First-principles data

Q: What does GGA-PBEsol give for cubic In4CN3 [Pm-3m, No. 221] (lattice fixed to that of Zr4CN3)?
A: The density of states N(E) averaged over approximately E_F ± 0.2 eV is 0.297 states/eV per atom, the arithmetic mean of the Voigt and Reuss shear moduli is 112.6 GPa, the E_VRH is 289.2 GPa, the stiffness matrix element C11 is 377.9 GPa, the stiffness matrix element C12 is 145.7 GPa and the stiffness matrix element C44 is 110.4 GPa.

Q: What does GGA-PBEsol give for LaPt2GeSn [Pmm2]?
A: The density of states N(E) averaged over approximately E_F ± 0.2 eV is 0.550 states/eV per atom.

Q: What does GGA-PBE give for orthorhombic ZrNbTi2Si4 [Pmmm, No. 47] (at 2.5 GPa)?
A: The density of states N(E) averaged over approximately E_F ± 0.2 eV is 0.565 states/eV per atom.

Q: What does r²SCAN give for SiIn [I-4m2]?
A: The density of states N(E) averaged over approximately E_F ± 0.2 eV is 0.444 states/eV per atom and the mean Fermi speed is 10.70 10⁵ m/s.

Task: estimate the GGA-PBEsol result for CrTi2VC4 [C2/m] (-1.6% biaxial strain in the (100) plane).
Answer: density of states N(E) averaged over approximately E_F ± 0.2 eV 0.418 states/eV per atom, energy relative to the unstrained structure 9.262 meV atom⁻¹ and avg. in-plane stress (+ = tension) -10.50 GPa

Q: What does GGA-PBEsol give for orthorhombic LaPdIn2 [Cmmm, No. 65]?
A: The density of states N(E) averaged over approximately E_F ± 0.2 eV is 0.571 states/eV per atom.

Q: What does GGA-PBEsol give for Cu3Al [Pmmn] (-1% biaxial strain in the (001) plane)?
A: The density of states N(E) averaged over approximately E_F ± 0.2 eV is 0.315 states/eV per atom, the energy relative to the unstrained structure is 2.041 meV atom⁻¹ and the avg. in-plane stress (+ = tension) is -2.626 GPa.

Task: estimate the GGA-PBE result for ZrV2N3 [P-3m1].
Answer: density of states N(E) averaged over approximately E_F ± 0.2 eV 0.744 states/eV per atom

Task: estimate the r2SCAN+rVV10 result for PbSiCSn [R3m].
Answer: density of states N(E) averaged over approximately E_F ± 0.2 eV 0.338 states/eV per atom and mean Fermi speed 8.548 10⁵ m/s

Task: estimate the r²SCAN result for monoclinic TaInAs [C2, No. 5].
Answer: density of states N(E) averaged over approximately E_F ± 0.2 eV 0.428 states/eV per atom

Q: What does GGA-PBEsol give for orthorhombic Fe4Ni [Fmmm, No. 69] (biaxially strained by +2% in the (001) plane)?
A: The density of states N(E) averaged over approximately E_F ± 0.2 eV is 1.086 states/eV per atom, the largest atomic spin magnetic moment is 2.414 μB and the avg. in-plane stress (+ = tension) is 5.961 GPa.

Q: What does LDA give for Ti2NbAl5 [Pmm2] (-3% biaxial strain in the (100) plane)?
A: The density of states N(E) averaged over approximately E_F ± 0.2 eV is 0.477 states/eV per atom.

Q: What does GGA-PBEsol give for cubic CoRhPdSn [F-43m, No. 216] (at 15 GPa)?
A: The density of states N(E) averaged over approximately E_F ± 0.2 eV is 1.280 states/eV per atom, the mean Fermi speed is 2.057 10⁵ m/s, the spin polarization near E_F is -62.34 % and the largest atomic spin magnetic moment is 1.559 μB.

Task: estimate the GGA-PBEsol result for PtCu3 [Pm-3m].
Answer: density of states N(E) averaged over approximately E_F ± 0.2 eV 0.478 states/eV per atom and mean Fermi speed 5.061 10⁵ m/s

Task: estimate the LDA result for orthorhombic CrCoB2 [Pmn21, No. 31].
Answer: density of states N(E) averaged over approximately E_F ± 0.2 eV 0.862 states/eV per atom

Task: estimate the r²SCAN result for orthorhombic AuCdPb8 [C222, No. 21] (remark: doubtful).
Answer: density of states N(E) averaged over approximately E_F ± 0.2 eV 0.369 states/eV per atom

Q: What does GGA-PBE give for HfVO4 [I-4m2]?
A: The density of states N(E) averaged over approximately E_F ± 0.2 eV is 0.582 states/eV per atom, the spin polarization near E_F is 98.58 % and the largest atomic spin magnetic moment is 1.030 μB.

Q: What does GGA-PBE give for ZrNiCu [P-62m] (+0.75% uniaxial strain along [1-100])?
A: The density of states N(E) averaged over approximately E_F ± 0.2 eV is 0.741 states/eV per atom, the energy relative to the unstrained structure is 0.224 meV atom⁻¹ and the uniaxial tensile stress (negative in compression) is 0.670 GPa.

Q: What does r²SCAN give for orthorhombic LiNi3Cu3Sn [Amm2, No. 38] (biaxially strained by -1.6% in the (100) plane)?
A: The density of states N(E) averaged over approximately E_F ± 0.2 eV is 0.456 states/eV per atom, the energy relative to the unstrained structure is 5.748 meV atom⁻¹ and the avg. in-plane stress (+ = tension) is -4.820 GPa.

Task: estimate the LDA result for orthorhombic Li2Ga [Cmcm, No. 63] (biaxially strained by +1.5% in the (010) plane).
Answer: density of states N(E) averaged over approximately E_F ± 0.2 eV 0.232 states/eV per atom, energy relative to the unstrained structure 1.400 meV atom⁻¹ and avg. in-plane stress (+ = tension) 1.066 GPa

Q: What does LDA give for trigonal AuGaTe2 [P3m1, No. 156] (biaxially strained by -1% in the (0001) plane)?
A: The density of states N(E) averaged over approximately E_F ± 0.2 eV is 0.382 states/eV per atom, the energy relative to the unstrained structure is 1.715 meV atom⁻¹ and the avg. in-plane stress (+ = tension) is -0.869 GPa.

Q: What does GGA-PBEsol give for cubic Ti6IrAu [Pm-3, No. 200] (+1.5% axial strain in the [001] direction)?
A: The density of states N(E) averaged over approximately E_F ± 0.2 eV is 1.230 states/eV per atom, the energy relative to the unstrained structure is 1.611 meV atom⁻¹ and the uniaxial tensile stress (negative in compression) is 2.684 GPa.

Q: What does GGA-PBE give for NiAu [R-3m]?
A: The density of states N(E) averaged over approximately E_F ± 0.2 eV is 1.219 states/eV per atom, the mean Fermi speed is 2.957 10⁵ m/s, the spin polarization near E_F is -64.02 % and the largest atomic spin magnetic moment is 0.402 μB.

Q: What does RPBE give for tetragonal NiPb3P4 [I-42m, No. 121] (biaxially strained by +2% in the (100) plane)?
A: The density of states N(E) averaged over approximately E_F ± 0.2 eV is 0.304 states/eV per atom.